AlCuAs$_{2}$P$_{2}$ (C2), -0.5% (001) biaxial strain by LAK -> calculated bandgap 1.38 eV
Sn$_{3}$S$_{4}$Se$_{2}$, free-standing 2D crystal, in-plane uniaxial ε = +1.5%, ⊥ shortest lattice translation by PBE+D3 -> calculated minimum vertical band gap 1.098 eV
tin hafnium sulfide (SnHfS$_{3}$) (Pnma), -3% axial strain along [010] at fixed cross-section by HSEsol -> calculated minimum vertical band gap 1.313 eV
barium niobium vanadium oxide (BaNb$_{5}$VO$_{16}$) (Amm2) by PBE+U -> total magnetic moment per atom 0.00 μB/atom
K$_{3}$ClI$_{2}$ (P$\bar{3}$m1) by GW (G0W0 from PBE) -> calculated minimum vertical band gap 6.029 eV
Ba$_{2}$TiO$_{4}$ (barium orthotitanate) (I4/mmm) by DFT (PBEsol) (remark: without LO-TO splitting) -> highest Γ-point phonon frequency 510 cm^-1
FeCdOS (R3m), -1.5% axial strain in the [0001] direction by DFT (PBE) (remark: doubtful: the average over energy may be far from the value at the Fermi level itself, and can even change the other way) -> density of states within about 0.2 eV of the Fermi energy 0.668 states/eV per atom
ordered W$_{0.5}$Mo$_{0.5}$Ge$_{0.5}$Si$_{1.5}$ (Amm2) by DFT (PBEsol) -> ΔH$_{f}$ -0.41 eV/atom
barium yttrium iron oxide (Ba$_{2}$YFe$_{4}$O$_{8}$) (Cmmm) by PBE+U -> ΔH$_{f}$ -2.33 eV/atom
Si$_{3}$CGe$_{2}$ (P3m1), +1.5% (0001) biaxial strain by DFT (PBEsol) (remark: doubtful) -> density of states within about 0.2 eV of the Fermi energy 0.121 states/eV per atom
tantalum manganese silicide (Ta$_{7}$Mn$_{6}$Si$_{8}$) (P2/m) by DFT (PBE) -> a-axis length 9.966 angstrom, length of lattice vector b 3.464 angstrom, cell parameter along the c axis 9.972 angstrom, β (conventional cell) 119.9 deg
15R-silicon carbide by MACE-MPA-0 (machine-learned potential) (remark: without LO-TO splitting) -> highest Γ-point phonon frequency 863 cm^-1; vs observed: highest zone-centre phonon = 965 cm⁻¹ (15R, Raman)